Computed values

Pt(CH₂CHCH₂)* → Pt* + CH₂CHCH₂* on the Si-terminated PtSi(011) surface (b < a < c) / rev-vdW-DF2 / Pt-C distance in the transition state (breaking bond): 2.71 Å / magnitude of the transition state's imaginary frequency (rigid slab): 173 cm-1 / net Bader charge on the adsorbate in the transition state: -1.63 e / zero-point correction to the forward barrier: -0.05 eV